formula  system  functional  d_avg(In–N) [Å]  d_avg(In–C) [Å]  shortest non-bonded C...H distance between molecules [Å]  closest approach of hydrogen atoms in different molecules [Å]  closest approach of carbon atoms in different molecules [Å]
solid In(C13H25N2)(C4H9)2 (C13H25N2 has SMILES CC(=CC(C)=NC(C)(C)C)[N-]C(C)(C)C, C4H9 has SMILES [CH2-]C(C)C)  hypothetical molecular crystal isostructural with its aluminum counterpart, space group P21/c, 4 formula units per primitive cell  rev-vdW-DF2  2.235  2.207  2.68  2.21  3.52